First-principles data

Formula & Case & Functional & Remark & Result \\
\hline
surface reaction MoO2(C2H5)I_ads → MoO2I_ads + C2H5_ads over Mo(110) & - & optB88-vdW//rev-vdW-DF2 & this method puts whole depositions too far uphill; a bond is so stretched that an adsorbate may be little more than its pieces & ΔE_rxn (species adsorbed separately) -0.45 eV \\
CH3CH(CH3)CH(CH3)CH3* → CH3CH(CH3)C(CH3)CH3* + H* on Ru(0001) & - & optB88-vdW//rev-vdW-DF2 & not checked against measurements & ΔE_rxn (species adsorbed separately) 0.25 eV \\
elementary step H2* → 2 H* on HfN(100) with mixed Hf/N termination & - & r2SCAN+rVV10//rev-vdW-DF2 & not checked against measurements; the program warned about an electronic state & ΔE_rxn (species adsorbed separately) -0.92 eV \\
the reaction CH3N(C)CH2CCH2* + O* → CH3N(C)CH2CCH* + OH* on Ni(111) & - & optB88-vdW//rev-vdW-DF2 & not checked against measurements & ΔE_rxn (species adsorbed separately) -0.50 eV \\
clean Cu(111) & reaction C6H13S* + H2O → HexSH + OH* at a full inhibitor layer of hexanethiol (bound by HexSH → C6H13S* + ½ H2; 6.1 per nm²), surface cell area 1.48 nm² & optB88-vdW//r2SCAN+rVV10 & r2SCAN+rVV10 missed its lab check on layers' densities and losses & reaction energy to the adsorbed products, relative to the separated reactants 1.14 eV; reaction energy from the separated reactants to the separated products 2.02 eV; product desorption energy 0.87 eV \\
fragmentation of surface-bound Si3H8 into surface-bound SiH3SiH2 and SiH3 on the silicon-terminated (10-11) face of MoSi2 in its hexagonal form & - & r2SCAN+rVV10//rev-vdW-DF2 & not checked against measurements; a bond is so stretched that an adsorbate may be little more than its pieces & ΔE_rxn (species adsorbed separately) -1.74 eV \\
H2* → 2 H* on CH2CHCH2-precovered Ir(111) (2.9 CH2CHCH2/nm²) & supercell area of 1.03 nm² & rev-vdW-DF2 & not checked against measurements & ΔE_rxn (species adsorbed separately) -0.95 eV \\
the reaction CH3C(N)NCH(CH)CH2* → CH3C(N)N* + CH2CHCH* on Al/Co-terminated CoAl(110) & - & RPBE//rev-vdW-DF2 & not checked against measurements & ΔE_rxn (species adsorbed separately) -0.61 eV \\
NH2/NH-terminated amorphous Si3N4 (4.3 NH2/nm², 4.3 NH/nm²) & reaction SiMe2Cl2 → SiC2H6Cl* + Cl* (SiMe2Cl2 = dichlorodimethylsilane), surface cell area 1.16 nm² & rev-vdW-DF2//r2SCAN+rVV10 & not checked against measurements; its edge-sharing tetrahedra may be unusually reactive; one patch of a glass that a learned potential made; the slab has a lower form & reaction energy to the adsorbed products, relative to the separated reactants -0.79 eV \\
otherwise H-terminated Si(110) & reaction GeCl2(g) → GeCl2* (addition to dangling bonds; the Ge atom bridges the two sites) at two bonded surface atoms (bare Ge and bare Ge), 1.25 nm² supercell & HSE06-D3(BJ)//r2SCAN+rVV10 with a CCSD(T) cluster correction & not checked against measurements & reaction energy with the separated reactants as the zero of energy, to the product -1.06 eV \\
amorphous WO3 with an OH density of 4.1 nm⁻², as a model of native W oxide & reaction O-H* + MoCl5 → O-MoCl4* + HCl at a full inhibitor layer of bis(dimethylamino)dimethylsilane (bound by SiMe2(NMe2)2 + 2 H* → SiC4H13N* + C2H7N; 2.0 per nm²), less one molecule per cell,, surface cell area 1.46 nm² & r2SCAN+rVV10 & not checked against measurements; a product has no bond to the surface, and might desorb; a surface atom is drawn up, over an unknown barrier; one patch of a glass that a learned potential made & reaction energy to the adsorbed products, relative to the separated reactants -1.63 eV; reaction energy from the separated reactants to the separated products -1.35 eV \\
amorphous HfO2 with 6.7 OH/nm² & reaction C5H7O2* + H2 → Hacac + H* at a full inhibitor layer of acetylacetone (enol) (bound by Hacac + OH* → C5H7O2* + H2O; 3.3 per nm²), surface cell area 1.19 nm² & r2SCAN+rVV10 & this method missed its lab check on layers' densities and losses; one patch of a glass that a learned potential made & reaction energy from the separated reactants to the separated products 2.56 eV \\
C–B bond scission in BC* to give C* and B* on Rh(111) & - & RPBE//rev-vdW-DF2 & not checked against measurements & ΔE_rxn (species adsorbed separately) -0.20 eV \\
H-terminated Si(001)-(2×1) except at the reaction site & reaction BCl3(g) → BCl2* + Cl* (dissociative adsorption) at the two atoms of one dimer (bare Si and bare Si), 2.36 nm² supercell & HSE06-D3(BJ)//r2SCAN+rVV10 & not checked against measurements & reaction energy with the separated reactants as the zero of energy, to the product -2.59 eV \\
clean W(110) & reaction Ta(NMe2)5 → C10H29N5Ta* + H* (by C-H scission; Ta(NMe2)5 = pentakis(dimethylamido)tantalum), surface cell area 1.13 nm² & RPBE//r2SCAN+rVV10 & not checked against measurements & ΔE_rxn (separated reactants → adsorbed products, surface annealed) 0.60 eV \\
bond-breaking step that turns adsorbed CHNH2 into adsorbed CHNH plus hydrogen adatom on Co/Si-terminated CoSi2(110) & - & RPBE//rev-vdW-DF2 & not checked against measurements & ΔE_rxn (species adsorbed separately) -0.13 eV \\